DFT results

Q: What does PBEsol ΔSCF on r2SCAN+rVV10 geometries give for an N atom (bonded to 3 C, and to Ru of the surface) of intact adsorbed NMe3 on clean Ru(0001) (surface concentration Γ = 0.99 nm⁻²) (remark: its lab check passed, but had no case like this)?
A: The binding energy of the N 1s photoemission line (zero at the Fermi level, calibrated using one measured line) is 400.21 eV.

Q: What does transition-state theory on optB88-vdW//r2SCAN+rVV10 give for the reaction [CH3O3S]* + Mo(CO)6 → [CH3O3S]Mo(CO)5* + CO at a full inhibitor layer of methanesulfonic acid (bound by MeSO3H + OH* → CH3SO3* + H2O; 3.6 per nm²) on amorphous Al2O3 surface with an OH density of 7.2 nm⁻² (supercell area 1.11 nm², p_gas = 10 Pa) (remark: not checked against measurements; one patch of a glass that a learned potential made; the slab has a lower form; with estimated vibrations)?
A: The Arrhenius activation energy of the reaction from the adsorbed state at 250 °C is 1.44 eV, the log10(k/s⁻¹) from the adsorbed state at 250 °C is -0.3, the log10 of the backward rate constant (s⁻¹) at 250 °C is 8.1, the Arrhenius activation energy for desorption of the gaseous product at 250 °C is 0.21 eV, the log10(k_des/s⁻¹) of the gaseous product at 250 °C is 12.4 and the log10 of the reaction probability per impingement at T = 250 °C is -11.6.

Task: estimate the PW6B95-D3(BJ)//ωB97X-D3(BJ) result for the gas-phase silylation Ru(EtCp)(dmpd) + SiH4 → Ru(SiH3)(dmpd) + EtCpH (EtCpH: 1-ethylcyclopentadiene, dmpd: 2,4-dimethylpentadienyl) (remark: not checked against measurements; the saddle lies below the separated products; part of the path wasn't followed, so the barrier may be higher).
Answer: activation enthalpy ΔH‡ at 298 K for the singlet pathway from isolated reactants 138.6 kJ mol⁻¹

Q: What does r2SCAN+rVV10 give for InCl3(ads) on a-SiO2, OH site density 4.1 /nm² (adsorbed without dissociation, 0.69/nm²) (remark: one small patch, and a learned potential made the glass; the surface is metastable, as it has a lower form)?
A: The closest bonding distance of adsorbate In to surface O is 2.19 Å, the shortest H···Cl hydrogen-bond distance (surface O-H donor) is 2.22 Å and the largest change in In-Cl bond length on adsorption is 0.083 Å.

Task: estimate the CCSD(T)//ωB97X-D3(BJ) result for dissociative electron attachment to gas-phase MgBr2 yielding MgBr⁻ + Br (remark: not checked against measurements).
Answer: thermochemical onset at 0 K 2.42 eV

Task: estimate the ωB97M-V//ωB97X-D3(BJ) result for the gas-phase DEA pathway of HfO(OH) with HfO⁻ as the ionic fragment and OH as the neutral fragment (remark: not checked against measurements).
Answer: thermochemical onset at 0 K 4.08 eV

Task: estimate the PBEsol result for polar orthorhombic (Pca21) Hf0.5Zr0.5O2 with Lu on 6.25% of the cation sites and compensating vacancies on 1.56% of the O sites ((001) film at -2% biaxial strain, one quasi-random Hf15Zr15Lu2O63 cell, single domain, axis 1 the long one and 3 along the polarization as counted from fluorite) (remark: not checked against measurements).
Answer: elastic tensor component C11 423 GPa, elastic tensor component C22 383 GPa, elastic tensor component C33 404 GPa, elastic tensor component C23 147 GPa, elastic tensor component C13 141 GPa and elastic tensor component C12 195 GPa

Task: estimate the HSE06 ΔSCF on r2SCAN geometries result for an In atom (with a share of the trapped electrons; neighbours O at 2.19, 2.30, 2.37 and 2.56 Å; nearest metal Zn at 2.87 Å; 2.26 Å from the defect) at an O vacancy holding one H (charge -1; as H on metal; the missing O was bonded to 2 In and 2 Zn; nearest metals Zn at 1.6 Å, Zn at 2.2 Å, In at 2.3 Å, In at 2.6 Å and Zn at 3.1 Å) in InGaZnO4 (amorphous) (remark: not checked against measurements; a learned potential made the glass; it may ionize in a larger cell; metals trap two of the electrons, and in HSE06 such forms are almost never as stable as charge +1; includes a lasting rearrangement of the glass; without the cell's charged background, about 0.2 eV higher per unit of positive charge).
Answer: E_B(In 3d) − ⟨E_B(In 3d, defect-free film)⟩ -0.90 eV

Q: What does scalar-relativistic CCSD(T) give for an isolated system of one neutral magnesium atom and one neutral tin atom (unrestricted formalism, lowest electronic state obtained) (remark: unlike r2SCAN's)?
A: The number of unpaired electrons (n_α − n_β) at r = 0.9 Å is 0.00.

Task: estimate the HSE06 on r2SCAN+rVV10 geometries result for a free-standing ZrO2 slab (parent phase: polar orthorhombic Pca21, orientation: (010), cation layers: 6) (bulk P along [001], HF surface density of 2 per 27 Å² on each of the two faces) (remark: this method missed its lab check; sensitive to the arrangement of H; the k-mesh can miss a band edge).
Answer: ionization energy from the bulk VBM at the surface with the higher vacuum level 8.07 eV and ionization energy from the bulk VBM at the surface with the lower vacuum level 7.91 eV

Task: estimate the PBE0-D3(BJ) on r2SCAN+rVV10 geometries result for the reaction Ti-O + H2O → Ti-OH + H-O of one molecule with one Ti-O bond in amorphous phase of SrTiO3 (local environment of one typical 1.83 Å bond: 5 O around the attacked Ti, 2 Ti and 2 Sr around the departing O, with angles of 90°, 94° and 129° to the bond at the latter) (remark: barely checked against measurements; a learned potential made the glass; other bonds change too; probably about 0.2 eV too low, to judge by coupled cluster on molecules; the search is unsure in glasses with a metal; includes the molecule's move from another atom, where it may react more easily; the attacked bond doesn't fully break).
Answer: E_a (from the molecule's lowest state next to the bond) 1.06 eV

Task: estimate the PW6B95-D3(BJ)//ωB97X-D3(BJ) result for the gas-phase oxygen transfer RhCp + N2O → RhOCp + N2 (remark: the same calculation in ωB97M-V missed its lab check on transition metals' reaction enthalpies).
Answer: Δ_rH(298 K) -242.0 kJ mol⁻¹